Calculated properties

formula, symmetry, measured, functional, remark, theoretical electronic band gap [eV]
AgHg2InTe4, I-42m, -, HSE, -, 0.47
NaBH4, Pnma, -, HSE, -, 7.85
Li2GeS3, Cc, -, r²SCAN+rVV10, -, 2.93
Bi2MnScO6, P21/c, -, HSE, -, 2.40
ZrVCl6, P-31c, -, r²SCAN+D3, -, 1.44
SrCu2GeSe4, Ama2, -, r²SCANh, -, 1.62
KLiS, P4/nmm, -, HSE06 with spin-orbit coupling, -, 4.13
AgCd5, Cm, -, r²SCAN, -, 0.00
BeP2, I41/amd, -, HSE, -, 0.41
TmCuO2, R-3m, -, HSE, 4f levels left out, 3.98
Rb2Ag2Zn, Immm, -, r²SCAN, -, 0.00
Mg2TeSe, R3m, -, HSE, -, 2.63
MgBeSe2, I-42d, -, HSE, -, 3.65
Hf2CuAl3, R-3m, -, vdW-DF-cx, -, 0.00
r-BS, R-3m, "optical gap 3.1 eV (rhombohedral (r-BS), powder, absorption onset at 400 nm, p-type, UV-vis absorption)", GW (G₀W₀@r²SCAN), -, 3.44
CaSnI4, C2/m, -, HSE, -, 2.99
La2SbS5, P-1, -, HSE, -, 0.00
Cd2Sn2AsP3, C2, -, HSE, -, 0.92
La3YO6, R-3, -, PBE0, -, 6.10
K2SeO4, P21/c, -, HSE, -, 3.75
CoC6N6H3, P-31m, -, DD-r²SCANH, -, 9.14
Tb2InGe2, P4/mbm, -, r²SCAN, 4f levels left out, 0.00
Ag2HgO2, P43212, -, HSE, -, 1.46
AgI2, C2/m, -, r²SCAN+rVV10, -, 0.00